First-principles data

Within r²SCAN+rVV10, calcium and silicon co-doped Al₀.₇₅Sc₀.₂₅N, rocksalt phase, at 4.17% and 4.17% of the cation sites, respectively (zero external stress, random alloy modelled by one Al₃₂Sc₁₂Si₂Ca₂N₄₈ SQS) is found to have an effective CN of Si of 5.9, a mean bond length of silicon atoms of 1.973 Å, an effective CN of N of 5.7 and a mean bond length of nitrogen atoms of 2.079 Å.